Calculated properties

formula & functional & valence offset (film less substrate) [eV] & conduction offset (film less substrate) [eV] \\
\hline
P63/mmc BN(0001) on Immm CsS(011) & r²SCAN+rVV10 with HSE06 band edges & -3.23 & -0.413 \\